First-principles data

K3CuZn2As3 in P-62m
functional: r2SCAN, from the elastic constants
longitudinal sound velocity vl (polycrystalline average): 4.16 km s⁻¹
polycrystalline shear wave velocity vs: 2.37 km s⁻¹
Debye temperature θD calculated from elastic constants: 258 K